DFT results

Formula, Space group, System, Theory, Remark, Result
ferroelectric LiNbO3, R3c, "Pt substituting for Li, 1 in 14", DFT (PBEsol), -, total magnetization of the cell 1 μ_B; largest atomic spin magnetic moment 0.643 μ_B
La4YSe5, I4/mmm, "P substituting for Se (next to 6 La), 1 in 25", DFT (r2SCAN), -, substitution energy E_sub 0.39 eV
Cu1 O3 Ti1, P-1, "substitutional F impurity at the O site (F_O) (site 3 of 3), substitution level 1/18", DFT-LDA, doubtful, total magnetization of the cell 0.000 μ_B; largest atomic spin magnetic moment 0.000 μ_B
ordered Si0.5Sn0.5, Pnnm, "(110) slab, 9.8 Å film with H-terminated surfaces", mBEEF, -, electron affinity 3.81 eV
Rh1 Sn1 Te1, P2_1/c, "(010) slab, 9.9 Å thick film", DFT (PBEsol), -, surface energy σ 1.16 J/m^2
Ag2 Pt7, P-31m, -, PET-MAD-S 1.6 (machine-learned potential), -, bulk modulus K 197 GPa
Th3P4-type La3Se4, -, "substitutional P impurity at the Se site (P_Se), 6.25% P doping", DFT (r2SCAN), -, density of electronic states g(E) within roughly 0.4 eV on either side of the Fermi level 0.650 states/eV per atom
Au6 Cu5, Immm, "substitutional Cd impurity at the Au site (Cd_Au) (next to 5 Au and 6 Cu), substitution level 1/18", PET-OMat-S (machine-learned potential), -, substitution energy E_sub -0.10 eV